Calculated properties

| Compound | Space group | System | Functional | Remark | Formation energy [eV/atom] |
|---|---|---|---|---|---|
| scandium bismuth telluride ScBiTe$_3$ | R3m, no. 160 | 2D sheet, 1-layer | r²SCAN+D3(BJ) | - | -0.8 |
| NbFe2In | Fm-3m | - | DFT (r2SCAN) | doubtful: a missing or small moment may come from starting with too little spin, or none | 0.2 |
| Nb$_3$Se$_{12}$I | P4/mnc, no. 128 | - | PET-OMat-S (machine-learned potential) | - | -0.6 |
| titanium niobium germanide Ti$_2$NbGe$_2$ | P4/mbm, no. 127 | - | r²SCAN+D3(BJ) | - | -0.7 |
| intermetallic AuAgSn$_2$ | P2$_1$/m, no. 11 | - | DFT (PBEsol) | - | -0.1 |
| yttrium niobium oxide YNbO$_4$ | P2/c, no. 13 | - | hybrid DFT (HSE06) | - | -3.3 |
| intermetallic IrNi | I4$_1$/amd, no. 141 | - | SevenNet-0 (machine-learned potential) | - | 0.0 |
| lanthanum molybdenum nitride LaMoN$_3$ | P2$_1$/m, no. 11 | - | DFT (PBEsol) | - | -1.0 |